Calculations on the (110) surface of IrCo2Ni2Al5 (P4mm) (4.1 Å film) with HSE06 yield a net spin moment of 0.37 μ_B/atom.
Calculations on ThPt2B2C (No. 139) with r2SCAN+SOC yield an electronic DOS in a window of about ±0.2 eV centered on the Fermi energy of 0.399 states/eV per atom.
With r2SCAN, we obtain for Ba4P2S (No. 141) a unit-cell parameter a of 9.442 Å and a c-axis lattice parameter of 13.33 Å.
With HSE06, we obtain for a film, in (100) orientation, of MgSnP (magnesium tin phosphide) (about 9 Å thick (on the ordered crystal's own axes), with In for the outermost Mg) a calculated E_gap of 0.00 eV.
With r2SCAN, we obtain for the (11-20) surface plane of Hf2ZnC (hafnium zinc carbide) (No. 166) (4.9 Å film) an electronic DOS in a window of about ±0.2 eV centered on the Fermi energy of 0.902 states/eV per atom.
With r2SCAN, we obtain for Ru7Ir5 intermetallic (No. 156) an electronic DOS in a window of about ±0.4 eV centered on the Fermi energy of 0.838 states/eV per atom.
Calculations on Nb2Ru4LiIn intermetallic (No. 123) with optPBE-vdW yield an average volume per atom of 15.4 Å^3/atom.
Calculations on a neutral Ag vacancy (site 2 of 7) in Ag14GaSn (Amm2) (32-atom cell) with LDA yield an electronic DOS in a window of about ±0.4 eV centered on the Fermi energy of 0.303 states/eV per atom.
Calculations on a Te dopant on a Sn site (Te_Sn) in cubic SnO2 (No. 205) (1 in 8) with r2SCAN yield a substitution energy of 3.35 eV.
Calculations on Cu substituting for Au in BaYAu2 (P4/mmm) (1 in 16) with r2SCAN yield an electronic DOS in a window of about ±0.4 eV centered on the Fermi energy of 0.729 states/eV per atom.
With r2SCAN, we obtain for P substituting for Se in La4PtSeS2 (P2/m) (1 in 4) a unit-cell parameter a of 7.397 Å, a unit cell dimension b of 4.176 Å, a c-axis lattice parameter of 7.447 Å, a mean distance between the dopant and its 6 nearest neighbours of 2.974 Å and a volume change per atom of -0.228 %.
Calculations on the (11-20) surface plane of VCoSi (vanadium cobalt silicide) (No. 186) (5.8 Å film) with PBEsol yield a calculated E_gap of 0.00 eV.
With HSE06, we obtain for CuSiP2 (No. 122) (remark: doubtful: it includes the strain energy of another functional's geometry) a formation enthalpy of -0.09 eV/atom.
With PBEsol, we obtain for the (11-20) surface of LiCaGaF6 (P312) (7.6 Å film) a γ_surf of 0.66 J/m².
Calculations on the (001) surface plane of Y2ZnSn intermetallic (No. 11) (7.9 Å film) with LDA yield an electronic DOS in a window of about ±0.2 eV centered on the Fermi energy of 1.313 states/eV per atom.
Calculations on Cr9LiSi17 (chromium lithium silicide) (No. 5) with r2SCAN yield a unit-cell parameter a of 13.21 Å, a unit cell dimension b of 7.597 Å and a c-axis lattice parameter of 7.673 Å.
Calculations on Sc2RhGa8 intermetallic (No. 65) with HSE06 yield an electronic DOS in a window of about ±0.4 eV centered on the Fermi energy of 0.264 states/eV per atom.
Calculations on the neutral Y self-interstitial (Y_i) in YGa3 intermetallic (No. 221) (32-atom cell, Y-rich) with MS2 (remark: doubtful: it includes the strain energy of another functional's geometry) yield a defect formation enthalpy ΔH_f of -0.66 eV.
With PBEsol, we obtain for Mg4Pd5Au4 (C2/m) an electronic DOS in a window of about ±0.4 eV centered on the Fermi energy of 0.355 states/eV per atom, an arithmetic mean of the Voigt and Reuss shear moduli of 44.03 GPa, an E_Hill of 118.8 GPa and a Poisson's ratio (Hill) of 0.349.
Calculations on CaBi2O6 (P-31m) with MACE-MPA-0 (machine-learned potential) yield an arithmetic mean of the Voigt and Reuss shear moduli of 35.76 GPa, an E_Hill of 93.43 GPa, an elastic constant C11 of 180.1 GPa, an elastic constant C12 of 102.0 GPa, an elastic constant C13 of 45.69 GPa and an elastic constant C33 of 77.00 GPa.
With WC, we obtain for the (11-20) surface plane of BeZnS2 (beryllium zinc sulfide) (No. 8) (7.2 Å film) an electron affinity of 3.08 eV.
Calculations on the (001) surface plane of AuAlS2 (gold aluminum sulfide) (No. 15) (14.6 Å film) with PET-MAD-S 1.6 (machine-learned potential) yield a γ_surf of 0.37 J/m².
With PBEsol, we obtain for VRuTe3 (R-3) (remark: doubtful: the cell and its end members may not have kept one structure) a mixing enthalpy with respect to R-3 Ru2Te3 and R-3 V2Te3 of -18.54 meV/atom.
Calculations on the (100) surface plane of ThCo2P2 (thorium cobalt phosphide) (No. 129) (8.0 Å film) with LDA yield a WF of 4.08 eV.
With PBEsol, we obtain for Ti2NbSn intermetallic (No. 40) (remark: without LO-TO splitting) a highest Γ-point phonon frequency of 290 cm^-1.
With r2SCAN+D3(BJ), we obtain for a freestanding sheet of InSbS3 (No. 12) (1 layer) a formation enthalpy of -0.49 eV/atom.
With HSE06, we obtain for a neutral As-site vacancy (V_As) (site 2 of 4) in Zr3TiAs4 (zirconium titanium arsenide) (No. 156) (32-atom cell) an electronic DOS in a window of about ±0.4 eV centered on the Fermi energy of 0.369 states/eV per atom.
Calculations on a F dopant on an O site (F_O) (next to 2 Al and 1 Ti) in Al4TiGeO10 (No. 38) (1 in 30) with r2SCAN yield a M_tot per cell of 1 μB and a maximum local spin moment of 0.617 μB.
With DD-RSH-CAM, we obtain for a neutral Ba-site vacancy (V_Ba) in Ba2AgO6I (No. 148) (40-atom cell) (remark: doubtful: the moment doesn't fit the electron count, so bands are partly filled on this k-mesh) a calculated largest E_g near the Fermi energy of 1.955 eV, a calculated highest occupied to lowest unoccupied eigenvalue gap of 0.000 eV, a M_tot per cell of 0.750 μB and a maximum local spin moment of 0.174 μB.
With PBEsol, we obtain for Nb substituting for U in USiS (P4/nmm) (1 in 8) an electronic DOS in a window of about ±0.4 eV centered on the Fermi energy of 1.461 states/eV per atom, a near-E_F spin polarization of 49.04 %, a M_tot per cell of 12.09 μB and a maximum local spin moment of 1.653 μB.
With PBEsol, we obtain for La3Ga6SiGe5 (No. 146) an electronic DOS in a window of about ±0.4 eV centered on the Fermi energy of 0.357 states/eV per atom and a mixing enthalpy with respect to P-3m1 LaGa2Ge2 and P-3m1 LaGa2Si2 of -0.224 meV/atom.
With PBEsol, we obtain for Mg4Pt2Ag5Pd intermetallic (No. 8) an average volume per atom of 16.4 Å^3/atom.